Calculated properties

1. α-cristobalite SiO2(101) with 4.9 single silanols per nm², band of the Si-O stretch of O bonded to Hf and Si (mixed with the Hf-O stretch of O bonded to Hf and Si; one mode per cell) at the reacting site before the step O-HfCl3* + H2O → O-HfCl2(OH)* + HCl (earlier: HfCl4 binds at O-H and loses Cl as HCl), 1.6 nm² cell: rev-vdW-DF2 (remark: not checked against measurements) infrared band strength per cell for out-of-plane polarisation 320 km/mol
2. Ru(acac) adsorbed on Al-terminated RuAl(100), acac: acetylacetonate: rev-vdW-DF2 total net Bader charge summed over the adsorbate atoms -2.80 e, adsorption-induced work function change at a coverage of one adsorbate per 1.07 nm² 0.04 eV, highest-frequency harmonic mode of the adsorbate 3038 cm-1
3. the gas-phase oxidative addition RhCl(CO)2 + CH3OH → RhH(CH3O)Cl(CO)2: ωB97M-V//ωB97X-D3(BJ) (remark: this method missed its lab check on transition metals' reaction enthalpies) 298 K reaction enthalpy 34.4 kJ mol⁻¹, reaction Gibbs energy ΔrG at 100 °C and 1 bar 97.1 kJ mol⁻¹, reaction Gibbs energy ΔrG at 200 °C and 1 bar 114.0 kJ mol⁻¹, reaction Gibbs energy ΔrG at 300 °C and 1 bar 130.6 kJ mol⁻¹, reaction Gibbs energy ΔrG at 400 °C and 1 bar 147.0 kJ mol⁻¹
4. Os4LaB4 (P4_2/n), r2SCAN structure: r2SCAN+SOC resistivity–mean free path product for transport along a, constant-λ approximation 30.0 ×10⁻¹⁶ Ω m², resistivity–mean free path product for transport along c, constant-λ approximation 17.7 ×10⁻¹⁶ Ω m², constant-mean-free-path ρλ (harmonic mean over the three principal axes) 24.4 ×10⁻¹⁶ Ω m²
5. the gas-phase protolysis IrF6 + (CH3)3CNH2 → Ir((CH3)3CNH)F5 + HF: ωB97M-V//ωB97X-D3(BJ) (remark: this method missed its lab check on activation energies; strong spin-orbit coupling is left out) enthalpy of activation at 298 K (doublet pathway, from separated reactants) 35.0 kJ mol⁻¹
6. e + MoOCl(NH2) → Cl + MoO(NH2)+ + 2e (dissociative ionization, gas phase): B2GP-PLYP-D3(BJ)//ωB97X-D3(BJ) (remark: not checked against measurements; a ground state's spin is unsure) 0 K thermochemical limit for the reaction 11.98 eV
7. methylated silica glass (SiCOH) with three Si atoms for every two methyl groups (simulation cell Si27C18O45H54), reaction Si-CH3 + HBr → Si-Br + CH4 of one molecule with one Si-CH3 bond, at one 1.83 Å bond picked as typical, with the attacked Si bonded to 3 O and 1 C, and the leaving C to 3 H and 1 Si at angles of 109°, 110° and 113° to the bond: r2SCAN+rVV10 (remark: barely checked against measurements; the glass is a bond-switching model; other bonds change too; probably about 0.2 eV too low, to judge by coupled cluster on molecules) ETS (vs. free gas + empty glass) 1.55 eV, ETS − E(lowest state of the molecule beside the bond) 1.99 eV
8. e + ZnCl2(PH3) → Cl + ZnCl(PH3)+ + 2e (dissociative ionization, gas phase): ωB97M-V//ωB97X-D3(BJ) (remark: not checked against measurements) 0 K thermochemical limit for the reaction 10.70 eV
9. pair of neutral Pd atoms in vacuum, lowest electronic state found, head-on collision, by centre-of-mass energy: scalar-relativistic PBE0 (remark: not checked against measurements) r_min at 1000 eV 0.698 Å, r_min at 3000 eV 0.501 Å
10. rutile TiO2 with 1 Al for Ti and 1 interstitial H in 16 formula units, lowest arrangement found, stress-free, space group P1, the ideal rutile cell's axes a ≤ b: LDA (remark: the same calculation in r2SCAN+rVV10 missed its lab check; the rutile cell can't hold a distortion that may lower it; undoped rutile TiO2 comes out much too soft) soft-mode frequency ωs in the a direction 139 cm-1, soft-mode frequency along the b axis 80 cm-1, wavenumber of the soft transverse optical phonon polarised along c 86 cm-1, fraction of the a-axis ionic permittivity due to the soft mode 0.17, soft-mode fraction of the ionic dielectric constant along b 0.14, relative contribution of the soft mode to the lattice dielectric constant along c 0.13
11. amorphous phase of In-Ga-Zn-O with 4:1:1 cation stoichiometry, Ga atom (bonded to 4 O; to 5 O without the defect; 3.68 Å from the defect) at an O vacancy holding one H (charge -1; as H on metal; the missing O was bonded to 3 In and 1 Ga; nearest metals In at 2.2 Å, In at 2.2 Å, Ga at 2.6 Å, In at 2.9 Å and In at 3.0 Å): r2SCAN (remark: not checked against measurements; a learned potential made the glass; metals trap two of the electrons, and in HSE06 such forms are almost never as stable as charge +1; includes a lasting rearrangement of the glass; without the cell's charged background, about 0.2 eV higher per unit of positive charge; with the core hole its sign may differ) initial-state Ga 1s core-level binding energy shift relative to the Ga average in the defect-free film 0.28 eV, initial-state Ga 1s core-level binding energy shift relative to the same atom in the defect-free structure 0.03 eV
12. the gas-phase dissociation C(OH)2 → C(OH) + OH: ωB97M-V//ωB97X-D3(BJ) (remark: not checked against measurements) bond dissociation energy at 0 K 4.71 eV
13. gas-phase reaction ZrF4 → ZrF3 + F: r2SCAN-D4//PBE0-D3(BJ) (remark: not checked against measurements) bond dissociation energy at 298 K (as an enthalpy) 650.7 kJ mol⁻¹
14. cyclo[CH(SiH3)CHCHCHCH] adsorbed on Sc/Si-terminated ScSi(010) (axes c < a < b): rev-vdW-DF2 (remark: the program warned about an electronic state) d_min(Si–Sc), adsorbate Si to surface Sc 2.73 Å, d_min(H–Sc), adsorbate H to surface Sc 1.99 Å, d_min(C–Sc), adsorbate C to surface Sc 2.64 Å, r_max(Si–H), adsorbate-internal bonds 1.71 Å, length of the Si–C bond in the adsorbed state 1.98 Å, maximum C-C bond length within the adsorbate 1.49 Å
15. gas-phase reaction HfBr(NMe2)3 → HfBr(NMe2)2 + NMe2: r2SCAN-D4//PBE0-D3(BJ) (remark: not checked against measurements) bond dissociation energy at 298 K (as an enthalpy) 378.7 kJ mol⁻¹
16. the gas-phase reaction AlHMe2 + HF → AlHMeF + CH4: transition-state theory on PBE0-D3(BJ) (remark: not checked against measurements; the reactants first form a complex; the barrier from the reactants' complex may be much higher) log10(k_obs/s⁻¹) under pseudo-first-order conditions, 100 Pa co-reactant, 200 °C 6.1, log10(k_obs/s⁻¹) under pseudo-first-order conditions, 100 Pa co-reactant, 300 °C 5.6, log10(k_obs/s⁻¹) under pseudo-first-order conditions, 100 Pa co-reactant, 400 °C 5.2
17. 4H-SiC (P6_3mc), point defect Rh_i, net spin 1 μB at charge 0 and 0 μB at charge -1: DD-r2SCAN ε(0/−1) − Ev 1.84 eV, Ec − ε(0/−1) 1.67 eV
18. a shorted capacitor of wurtzite Al0.67Sc0.33N (0001) between Al(111) electrodes, 8 cation planes thick, ordered alloy with zigzag chains of the rarer cation, fcc Al strained to fit the film, abrupt single-domain model, with 1/3 F added for each outermost cation at its top interface, polarized toward the top interface: LDA on r2SCAN+rVV10 geometries (remark: not checked against measurements; an electrode reconstructed; an electrode reconstructed in the reference capacitor; includes any change in the interface's reconstruction) energy change from the stoichiometric interface (relative to F2 at 0 K, uncorrected) -4.34 eV per F added
19. zinc-blende SiGe (F-43m), vacancy of Ge next to a vacancy of Si, an ordered alloy, charge -1, spin 1/2, about C1 symmetry, nucleus: Si with 3 Ge at 2.40 to 2.51 Å, 5.75 Å from the atom with the most spin: PBEsol on HSE06 geometries (remark: the ground state is unsure; sensitive to the k-mesh; rough, as it's sensitive to the k-mesh; the isotropic part lacks core polarization) Si-29 contact hyperfine constant -9.05 MHz, ²⁹Si dipolar hyperfine coupling T (A∥ = a_iso + 2T) 0.57 MHz
20. a-Si3N4 surface bearing 4.3 NH2 groups and 4.3 NH groups per nm², reaction N-H* + HfCl4 → N-HfCl3* + HCl at a full inhibitor layer of 2,2,6,6-tetramethyl-3,5-heptanedione (enol) (bound by Hthd + NH2* → C11H19O2* + NH3; 1.7 per nm²), less one molecule per cell,, 1.16 nm² cell, gas at 10 Pa: transition-state theory on HSE06-D3(BJ)//r2SCAN+rVV10 (remark: not checked against measurements; its edge-sharing tetrahedra may be unusually reactive; one patch of a glass that a learned potential made; the reference layer relaxed to a lower form; the slab has a lower form; with estimated vibrations) log10 of net reaction events per site per second at 150 °C, disregarding competing reactions -1.2, log10 of net reaction events per site per second at 250 °C, disregarding competing reactions 1.5, log10 of net reaction events per site per second at 350 °C, disregarding competing reactions 3.3
21. one added water molecule (whole or as two hydroxyls) in amorphous In-Ga-Zn oxide (In:Ga:Zn = 3:1:1), at a site beside a void where it rests at charge 0 as a whole molecule, with O bonded to In at 2.33 Å, In at 2.59 Å: HSE06 (relaxed in HSE06) (remark: a learned potential made the glass; not checked against measurements, and a related check on crystals missed; one site in one model) energy of two hydroxyls relative to the intact molecule -0.01 eV
22. gaseous ReO2F2, name: difluorodioxorhenium: binary-encounter-Bethe (BEB) theory on Hartree-Fock orbitals with an ωB97M-V threshold (remark: not checked against measurements; its ionization threshold is unsure; Hartree-Fock's electronic state may differ from DFT's) peak value of the total electron ionisation cross-section Q_ion 7.71 Å², electron energy at which the ionization cross section peaks 113 eV
23. gas-phase dissociation SbMe2(iPr)⁺ → SbMe(iPr)⁺ + CH3: ωB97M-V//ωB97X-D3(BJ) (remark: not checked against measurements) dissociation energy D_0 2.09 eV
24. interstitial H in amorphous In-Zn oxide (In:Zn = 2:1), charge -1, with H bonded to Zn at 1.67 Å, In at 1.86 Å, and 2.49 Å from the nearest O: r2SCAN (remark: a learned potential made the glass; this method's wavenumbers just missed their lab check) largest harmonic wavenumber of the hydrogen vibrations 1660 cm-1, QTAIM charge of H -0.45 e